With r2SCAN+SOC, we obtain for the (11-20) surface of HgP2 (Cm) (8.3 Å film) (remark: doubtful: it includes the strain energy of another functional's geometry) a surface energy of 0.56 J/m2. With r2SCAN+rVV10, we obtain for In_Zn in ZnNiAs (F-43m) (substituted fraction x = 1/8) a substitution energy of 0.31 eV.